DFT results

We ran Boltzmann equation in r²SCAN+rVV10, with Mg's mass set to 112.4 on Sr₉Mg₄AgBi₉ in No. 26 (temperature: 300, mass of: Mg, mass: 112.4) and found that its mean fractional linewidth ⟨Γ/ω⟩ at T = 300 K from the phonon BTE (r2SCAN, one element assigned a different mass) is 2.58 %, its off-diagonal share of the phonon thermal conductivity at 300 K from r2SCAN Boltzmann transport with one atomic species assigned a different mass is 30.29 %, its four-phonon scattering fraction for heat-carrying modes at 300 K from the Boltzmann transport equation with r2SCAN and an altered atomic mass for one element is 8.9 % and its Λ50 at 300 K (phonon BTE, r2SCAN, mass of one element changed) is 20.6 nm.
When Na₂In₂Mo₉Se₁₁ in No. 15 (temperature: 300, mass of: In, mass: 204.4) is calculated with Boltzmann equation in r²SCAN, with In's mass set to 204.4, the mean fractional linewidth ⟨Γ/ω⟩ at T = 300 K from the phonon BTE (r2SCAN, one element assigned a different mass) is 3.40 %, the off-diagonal share of the phonon thermal conductivity at 300 K from r2SCAN Boltzmann transport with one atomic species assigned a different mass is 48.46 %, the four-phonon scattering fraction for heat-carrying modes at 300 K from the Boltzmann transport equation with r2SCAN and an altered atomic mass for one element is 23.9 % and the Λ50 at 300 K (phonon BTE, r2SCAN, mass of one element changed) is 6.9 nm.
We ran Boltzmann equation in r²SCAN, with Te's mass set to 32 on Cs₂Al₂CH₂Te₃ in No. 13 (temperature: 300, mass of: Te, mass: 32.0) and found that its mean fractional linewidth ⟨Γ/ω⟩ at T = 300 K from the phonon BTE (r2SCAN, one element assigned a different mass) is 11.69 %.